When an H atom (neighbours In at 1.84 Å (which has 5 O), In at 2.30 Å (5 O); nearest O at 2.63 and 2.67 Å) at interstitial H (charge -1; as H on metal; nearest metals In at 1.8 Å, In at 2.3 Å, Ga at 3.2 Å, Zn at 3.5 Å and Ga at 3.5 Å) in amorphous InGaZnO4 of low density (5.53 g/cm³) is calculated with HSE06 on r2SCAN geometries (remark: such values missed their lab check, which had only other elements; a learned potential made the glass; usually not the lowest form at this charge), the ²H QCC (C_Q) is 0.040 MHz and the ηQ is 0.38.

When an H atom (of a hydroxyl; nearest O at 0.990 and 1.69 Å; its O has Ga at 1.97 Å (which has 5 O), Ga at 1.99 Å (5 O), Zn at 2.37 Å (5 O)) at interstitial H (charge +1; as a hydroxyl; nearest metals Ga at 2.3 Å, Ga at 2.5 Å, Ga at 2.5 Å, In at 2.6 Å and Zn at 3.0 Å) in amorphous In-Ga-Zn oxide (In:Ga:Zn = 2:2:1) is calculated with LAK on r2SCAN geometries (remark: such values missed their lab check, which had only other elements; a learned potential made the glass), the ²H QCC (C_Q) is 0.210 MHz and the ηQ is 0.04.